compound, symmetry, method, result
NaBeInCl4, P21/m, r2SCAN+rVV10 shifted to the HSE06 gap, n∞ 1.85; clamped-ion dielectric permittivity ε(∞) 3.41; optical constant n at 589 nm 1.90; birefringence in the long-wavelength limit 0.047; birefringence at 589 nm 0.051; V-number 25
cubic At6Cs2LiY, Fm-3m, r2SCAN+rVV10, electron effective mass mn* (density of states) 4.2 m_0; conduction-band effective DOS at 300 K 2.2e+20 per cm³; CB1–CB2 separation 0.00 eV; valence-band hole effective mass 1.0 m_0; valence-band density-of-states effective mass 4.0 m_0; valence band effective density of states Nv at 300 K 2e+20 per cm³
orthorhombic Rh2ZnZr2, Immm, r2SCAN, volume per atom 17.6 Å^3/atom
rhombohedral ordered Hg0.75Zn0.25Cl2, R-3m, r2SCAN+SOC, valence-band spin splitting Δv 0.00 meV; valence-band spin-splitting coefficient α 0.00 eV Å; conduction-band spin splitting 0.00 meV; conduction-band spin-splitting coefficient α 0.00 eV Å
orthorhombic BaZn5, Pnma, r2SCAN, volume per atom 19.6 Å^3/atom
cubic AgSc2Sn, Fm-3m, r2SCAN, "optical dielectric constant (real part, 633 nm) -0.42; imaginary part of the dielectric constant at a wavelength of 633 nm 15"
Zr3Zn, P4/mmm, r2SCAN, computed energy band gap 0.00 eV
cubic Ga4Ru4Y3, I-43m, r2SCAN, Y 4d partial density of states at the Fermi level per eV per Y atom 0.65; Ru 4d partial density of states at the Fermi level per eV per Ru atom 0.86; Ga 4s partial density of states at the Fermi level per eV per Ga atom 0.023; Ga 4p partial density of states at the Fermi level per eV per Ga atom 0.39
tetragonal AgSc4Zn3, P4/mmm, r2SCAN, color coordinate L* 73; CIELAB red-green coordinate a* 3; b* (CIELAB color) 1; metric chroma C*ab 3
Pd2V3TeS6, P-62m, r2SCAN, "optical dielectric constant (real part, 633 nm) 11; imaginary part of the dielectric constant at a wavelength of 633 nm 17"
orthorhombic Al5Pt3Sr, Cmcm, r2SCAN, volume per atom 18.7 Å^3/atom
tetragonal Hf2ScTiZr4, P4/mmm, r2SCAN, electron occupation of the 3d subshell per titanium atom 2.7; occupied Ti 3d band center relative to the Fermi level -1.16 eV